- L12 ScGa3 in Pm-3m: SevenNet-l3i5 (machine-learned potential) Hill-averaged shear modulus GH 19.31 GPa, E_VRH 52.86 GPa, stiffness matrix element C11 95.10 GPa, stiffness matrix element C12 52.99 GPa, stiffness matrix element C44 18.23 GPa, Hill-averaged Poisson ratio 0.369